According to DFT (r2SCAN), the point defect Coᵢ in tetragonal HfSiO₄ (hafnium silicate) (I4₁/amd) (remark: a lower state may be missing) has a local moment on the Co atom (charge 0, in its PAW sphere) of 1.20 μB.